First-principles data

compound	symmetry	case	lab value	method	remark	calculated band gap [eV]
trigonal Al₅GaAs₄Sb₂	#156	-	-	HSEsol	-	0.5
tetragonal Ga₅FeOs₄	#123	-1.6% (110) biaxial strain	-	PBEsol+DMFT	-	0.0
tetragonal NbZr₄C₄	#87	-	-	HSE12s	-	0.0
rhombohedral ZnMgSSe	#160	+2% (10-10) biaxial strain	-	DFT (PBEsol)	-	1.6
C22H8S6	P-1	at 0.5 GPa	-	GW (G0W0 from PBE)	-	1.9
monoclinic SbIn₃S₄Te₂	#8	uniaxially strained by -0.8% along [001]	-	hybrid DFT (HSE06)	-	2.3
tetragonal Mn₂HfAs₂	#139	-	-	MS1	-	0.0
trigonal K₂CsCl₃	#164	-	-	hybrid DFT (HSE06)	-	6.2
monoclinic ScNa₂SbSe₄	#10	-	-	DFT (PBEsol)	-	1.2
C8H6CrS4	P-1	-	-	DFT (r2SCAN)	-	2.1
Sn4Se5Te3	P3m1	on the lattice of W4Se5Te3	-	hybrid DFT (HSE06)	-	0.0
trigonal Al₅GaP₅As	#156	-	-	hybrid DFT (HSE06)	-	2.0
trigonal AlAgBaF₆	#149	at a pressure of 6 GPa	-	DFT (PBEsol)	-	2.9
trigonal MoNbS₄	#164	-	-	r2SCAN+rVV10	-	0.0
Hf2AuNiCu2In2	P-4m2	-	-	optPBE-vdW	-	0.0
orthorhombic AlAg₂	#63	-	-	LDA (VWN)	-	0.0
A15 IrV₃	#223	-1.2% (110) biaxial strain	unstrained IrV3 (A15, Pm-3n): band gap 0 eV (a metal, no gap)	DFT (r2SCAN)	-	0.0
monoclinic TiTa₂O₆	#12	C2/m-type order, 33% pairs of dissimilar atoms	-	DFT (PBEsol)	-	0.0
HfTeSe4	C2/m	-	-	HSE06+D3(BJ)	-	0.9
tetragonal ZrMgO₃	#99	-	-	DFT (PBEsol)	-	2.2
Cd3Hg5O8	P1	-	-	evGW0@PBEsol	-	1.4
orthorhombic PbGe₂Si₅	#25	at a pressure of 8 GPa	-	DFT (PBEsol)	-	0.0
monoclinic BaSiP₂O₈	#12	-	-	hybrid DFT (HSE06)	-	7.4
rhombohedral Ni₃Co₆WTi₂	#160	-	-	hybrid DFT (HSE06)	-	0.0
rock-salt GaP	Fm-3m	-	GaP (zincblende, F-43m): band gap 2.27 eV (300 K, indirect)	SG4	-	0.0
CsBrF6	R-3m	+1.5% uniaxial strain along [0001]	-	vdW-DF3-opt1	-	4.1
tetragonal Ni₅GeAs	#123	-	-	DFT (r2SCAN)	-	0.0
orthorhombic SnNa₂Cl₄	#65	constrained to the Na₂SnBr₄ lattice	-	DD-RSH-CAM	-	5.1
Nb	Im-3m	+1.6% biaxial strain in the (110) plane	unstrained Nb (Im-3m): band gap 0 eV (a metal, no gap)	optB88-vdW	-	0.0
tetragonal RuVHf₂	#123	-	-	r2SCAN+SOC	not the ground state	0.0
tetragonal BiNiPd₆	#123	uniaxially strained by -1% along [001]	-	MS-B86bl	-	0.0
rhombohedral RhLiS₂	#166	-	-	DFT (LDA)	-	0.7